Computed values

- TaMo2O6 (P42nm), transition: Néel: r²SCAN+U fit to orders mean-field T_N from exchange constants fitted to magnetic orderings 274 K, Weiss constant from a fit to ordered spin states 100 K, spin-wave bandwidth (total-energy mapping method) 101 meV, magnon velocity from energy mapping 9.8 km/s
- Mn4Al2B4O12Te (I-42m), transition: Néel: r²SCAN+U fit to orders mean-field T_N from exchange constants fitted to magnetic orderings 37 K, Weiss constant from a fit to ordered spin states -78 K, spin-wave bandwidth (total-energy mapping method) 5 meV, magnon velocity from energy mapping 1.9 km/s
- Cu3GeSi2O9 (Pmma), transition: Néel: r²SCAN+U fit to orders mean-field T_N from exchange constants fitted to magnetic orderings 47 K, Weiss constant from a fit to ordered spin states -28 K, spin-wave bandwidth (total-energy mapping method) 27 meV, magnon velocity from energy mapping 6.0 km/s